First-principles data

At the r2SCAN meta-GGA level, O on Ge's site in diamond-cubic Ge (Fd-3m) (at the measured lattice, charge -2, Cs symmetry, local vibrational mode: the highest of 2, an asymmetric Ge-O-Ge stretch) shows a fractional contribution of the defect's oxygen atom to the kinetic energy of the mode of 0.91, a greater of the fractional contributions to the mode kinetic energy from the 2 Ge neighbours 1.82 Å away from the O of the defect of 0.04, a fraction of the mode's kinetic energy on a Ge atom 1.82 Å from the defect's O atom (smaller fraction of 2 such atoms) of 0.04 and a vibration angle of the defect's O atom from a ⟨110⟩ direction of 0 degrees.

According to harmonic transition-state theory on optB88-vdW//rev-vdW-DF2, the reaction Mo(CH3)I3* + H* → MoI3* + CH4* on the Mo(110) surface (remark: the same calculation in rev-vdW-DF2 missed its lab check on barriers; the path may rise further; only an estimate, as no saddle converged) has a common logarithm of the rate constant of the forward reaction in s⁻¹ per site, at 200 °C and unit coverages of 3.0, a common logarithm of the rate constant of the forward reaction in s⁻¹ per site, at 300 °C and unit coverages of 4.9 and a common logarithm of the rate constant of the forward reaction in s⁻¹ per site, at 400 °C and unit coverages of 6.2.

At the r2SCAN+rVV10 level, the etch step (*Si)2Si(OH)2 + HF(g) → (*Si)SiF(OH)2 + *SiH (HF breaking the Si-Si back bond; once the site has reacted with 1 H2O) on H-terminated Si(100)-(2×1), one H per dimer atom (lateral cell area of 1.18 nm²) shows a Si-F separation at the saddle point (bond formed in the reaction) of 2.01 Å, a Si-H separation at the saddle point (bond formed in the reaction) of 1.74 Å, an interatomic F-H distance in the activated complex (bond cleaved by the reaction) of 1.25 Å, a Si-Si interatomic distance at the saddle point, a bond the reaction breaks of 2.70 Å and an ω_imag at the TS, lower bound on its absolute value of 872 cm^-1.

According to rev-vdW-DF2, Co/Si-terminated CoSi(100) with one Co atom 4.3 Å below the surface replaced by Hf (remark: this method missed its lab check on pure metals; the clean slab may be magnetic) has a formation energy of substitutional Hf on the Co site, referenced to solid Hf and ferromagnetic solid Co of 2.60 eV.